Within DFT-r2SCAN, dilute yttrium on the tantalum site in beta-NTa2 (remark: with a chemical potential of -0.39 eV for the replaced atom) is found to have a heat of solution from its element of 0.17 eV.